Compound & Space group & System & Functional & Volume [Å³/atom] \\
\hline
SrPbO$_{2}$ & No. 59 & - & DFT-r2SCAN & 21.6 \\
Ti$_{3}$Ge$_{4}$Si$_{2}$ & No. 21 & - & DFT-PBEsol & 14.9 \\
PdPt$_{3}$Te$_{4}$ & No. 12 & - & PET-MAD-S 1.6 (machine-learned potential) & 21.9 \\
IrSF & No. 160 & - & PET-MAD-S 1.6+D3(BJ) (machine-learned potential) & 16.1 \\
InAl$_{3}$Sb$_{2}$As$_{2}$ & No. 8 & -1.6% isotropic strain within the (010) plane & DFT-PBEsol & 26.6 \\
Pd8Ga & I4/mmm & - & DFT-HSE06 & 14.8 \\
Cd3Ga3Sb3SeS2 & Cm & - & DFT-r2SCAN & 27.7 \\
RhPt$_{2}$Zn & No. 123 & - & DFT-r2SCAN & 14.4 \\